1. 4H-carborundum (P6$_{3}$mc), Ge replacing Si paired with B replacing Si (Ge$_\text{Si}$–B$_\text{Si}$), 4H polytype, charge 0, spin 1/2, on the hexagonal site of Si and the hexagonal site of Si, about C1 symmetry: PBEsol on HSE06 geometries net spin on all the B atoms 0.02 electrons, net spin on all the C atoms 0.89 electrons, net spin on all the Ge atoms 0.00 electrons, net spin on all the Si atoms 0.09 electrons
2. c-BN, substitutional copper on the boron site, charge state +1, total spin 3/2, approximate point group Td (-43m): DD-PBE0 on HSE06 geometries net spin on all the B atoms 0.00 electrons, net spin on all the Cu atoms 0.84 electrons, net spin on all the N atoms 2.15 electrons